Calculated properties

Formula	Space group	System	Theory	Remark	Result
tetragonal GdSF	No. 129	neutral S vacancy, 24-atom cell	r2SCAN	doubtful	total magnetization of the cell 56.81 Bohr magnetons; largest local magnetic moment (spin contribution) 6.979 Bohr magnetons
Ba5V5O14	P-3m1	F substituting for O (2-fold site), 1 in 14	HSE06	doubtful	total magnetization of the cell 2 Bohr magnetons; largest local magnetic moment (spin contribution) 2.268 Bohr magnetons
wolframite-type ScNbO4	No. 13	Zn replacing Sc, 1 in 8	r²SCAN+D3(BJ)-ATM	-	total magnetization of the cell 1 Bohr magnetons; largest local magnetic moment (spin contribution) 0.094 Bohr magnetons
Zn3V2O8	Cmce	Hf substituting for V, 1 in 4	mBJ	doubtful	total magnetization of the cell 1 Bohr magnetons